First-principles data

LAK on r2SCAN geometries gives an O atom (neighbours Zn at 1.99 Å (which has 4 O), In at 2.07 Å (4 O), In at 2.17 Å (6 O); 2.83 Å from the defect) at an O vacancy (charge +1; the missing O was bonded to 2 In and 1 Ga; nearest metals In at 2.1 Å, Ga at 2.5 Å, In at 2.6 Å, Zn at 3.1 Å and In at 4.0 Å) in amorphous InGaZnO_x (In/Ga/Zn molar ratio 1/1/2) (remark: a learned potential made the glass; this form is never the stable one in HSE06) an atomic s spin population ρs in the PAW sphere of 0.006 electrons and a p-orbital spin population in the atom's PAW sphere of 0.061 electrons.
B2GP-PLYP-D3(BJ)//ωB97X-D3(BJ) gives the gas-phase dissociative electron attachment e⁻ + HfCl2(NEt2) → HfCl2 + NEt2⁻ (remark: not checked against measurements; spin-contaminated) a thermochemical threshold Eth(0 K) of 3.54 eV.
r2SCAN+rVV10 gives antipolar orthorhombic (Pbca) HfO2 doped with 3.12 cat.% Mg, charge-compensated by oxygen vacancies on 1.56% of the O sites (in-plane lattice fixed to the polar phase's (001) plane at +3% biaxial strain, most stable orientation of this phase, one Hf31MgO63 special quasirandom structure) (remark: not checked against measurements) a shortest lattice parameter of the pseudocubic cell of 4.879 angstrom, an intermediate pseudocubic lattice parameter of 5.166 angstrom and a largest of the three pseudocubic cell lengths of 5.379 angstrom.
TASK on r2SCAN+rVV10 geometries predicts that a short-circuited W(110)/Hf0.5Zr0.5O2(001)/W(110) capacitor with a polar Pca2_1 film (abrupt single-domain model, ordered alloy of 8 cation layers, bcc W coherently strained to the film, cubic fluorite as the polarization reference, full Al substitution of the terminal cations and 1/2 O vacancies per terminal cation at the top interface, polarized upward) (remark: not checked against measurements) has an out-of-plane electric field in the film (negative when opposite to the polarization) of -1.1 MV/cm.
transition-state theory on optB88-vdW//r2SCAN+rVV10 predicts that the reaction Ru(EtCp)2 → C14H17Ru* + H* (by C-H scission; Ru(EtCp)2 = bis(ethylcyclopentadienyl)ruthenium) at a full inhibitor layer of butylamine (bound by BuNH2 → C4H10N* + ½ H2; 2.5 per nm²) on pristine Ru(0001) (lateral cell area 1.57 nm², under 10 Pa of gas) (remark: not checked against measurements; an unconfirmed saddle; assumes that the H is carried off; with estimated vibrations) has a log10 of the net turnover frequency in s⁻¹ at 150 °C, neglecting competing reactions of -1.8, a log10 of the net turnover frequency in s⁻¹ at 250 °C, neglecting competing reactions of -1.8 and a log10 of the net turnover frequency in s⁻¹ at 350 °C, neglecting competing reactions of -1.7.
RPBE//rev-vdW-DF2 gives the SiH adsorbate layer on the Si termination of ZrSi2(021) (axis convention c < a < b) (A = 0.92 nm²) (remark: not checked against measurements; lies above a mixture of thinner and denser layers in rev-vdW-DF2) an adlayer formation energy per adsorbate at 4.4/nm², with gaseous SiH4 and H2 as reference states of -0.20 eV.
HSE06 + Boltzmann transport with a constant relaxation time gives KCu4Sb2 [R-3m] (r²SCAN geometry) (remark: the same calculation in r2SCAN missed its lab check on Hall coefficients for a constant mean free path; the mean Hall coefficient's sign depends on the scattering that is assumed; so anisotropic that a polycrystal's value can lie far from the mean; numerically unsure, as it hardly conducts in one direction) a 295 K ordinary Hall coeff. (low field, B along a, − for electrons, + for holes) of -3.29 ×10⁻¹⁰ m³/C, a 295 K low-field ordinary Hall coefficient (B along c, electrons negative, holes positive) of 4.94 ×10⁻¹⁰ m³/C and an ordinary ⟨RH⟩ (295 K, B → 0, orientation average) of -0.549 ×10⁻¹⁰ m³/C.
r2SCAN+rVV10 predicts that a supported Ni_5 cluster on bare α-Al2O3(0001) (energetically best mounded or standing shape) has a shortest Ni-Ni distance in the cluster of 2.27 angstrom, a minimum distance to surface O atoms of 1.96 angstrom, a Bader charge transfer from the cluster to the support (positive when the cluster loses electrons) of 0.09 e, a net spin magnetization of the cluster by Hirshfeld partitioning of 5.7 μ_B and an adhesion energy from a single-point free-cluster reference at the supported geometry (positive if bound) of 5.77 eV.